DFT results

orthorhombic LiBC$_7$ (Pnma, orthorhombic), (001) slab by r²SCAN+rVV10 → E$_{vac}$ − E$_{VBM}$ 2.44 eV
monoclinic Cu$_2$CrVO$_4$ (P2/m, monoclinic), (11-1) slab by DFT (r2SCAN) → E$_{vac}$ − E$_{VBM}$ 4.20 eV
monoclinic Co$_2$Mn$_3$SiO$_{10}$(OH)$_2$ (P2/m, monoclinic), (30-1) slab by r²SCAN+rVV10 → E$_{vac}$ − E$_{VBM}$ 6.39 eV
tetragonal MgAl$_2$Se$_4$ (I-4, tetragonal), (110) slab by r²SCAN+rVV10 → E$_{vac}$ − E$_{VBM}$ 6.49 eV
monoclinic sodium antimonate (C2/c, monoclinic), (100) slab by DFT (r2SCAN) → E$_{vac}$ − E$_{VBM}$ 5.65 eV
InCr2W2O3F9 (R32), (01-18) surface by r²SCAN+U → E$_{vac}$ − E$_{VBM}$ 5.25 eV
orthorhombic SrCdI$_4$ (Cmcm, orthorhombic), (110) slab by DFT (r2SCAN) → E$_{vac}$ − E$_{VBM}$ 6.83 eV
orthorhombic AgSbSe (Pnma, orthorhombic), (100) slab by r²SCAN+rVV10 → E$_{vac}$ − E$_{VBM}$ 4.72 eV
monoclinic C$_2$SO$_4$F$_4$ (P2$_1$/c, monoclinic), (100) slab by r²SCAN+rVV10 → E$_{vac}$ − E$_{VBM}$ 8.82 eV
rhombohedral Ca$_4$RuO$_6$ (R-3c, rhombohedral), (11-20) slab by DFT (r2SCAN) → E$_{vac}$ − E$_{VBM}$ 2.84 eV
Ga2O3 (Pbcn), (210) surface by DFT (r2SCAN) → E$_{vac}$ − E$_{VBM}$ 7.72 eV
rhombohedral ScAl(BO$_3$)$_2$ (R-3, rhombohedral), (10-14) slab by DFT (r2SCAN) → E$_{vac}$ − E$_{VBM}$ 7.34 eV